{"compound": "tetragonal PbTiO3", "space_group": "P4mm", "system": "interstitial Pd, with the pure elements as reservoirs", "method": "r2SCAN with HSE06 band edges", "remark": "a lower state may be missing; not checked against measurements", "formation energy for EF in the middle of the band gap [eV]": 2.46, "most stable charge state with the Fermi level at midgap [e]": 2}
{"compound": "tausonite (TiSrO3)", "system": "Pd interstitial defect, with the pure elements as reservoirs", "method": "HSE", "remark": "a lower state may be missing; a hybrid suits this metal reservoir poorly; not checked against measurements", "formation energy for EF in the middle of the band gap [eV]": 2.58, "most stable charge state with the Fermi level at midgap [e]": 2, "formation energy at the VBM for charge state +2 [eV]": -0.75, "formation energy at the VBM for charge state +1 [eV]": 2.01, "formation energy at the VBM for charge state 0 [eV]": 5.14}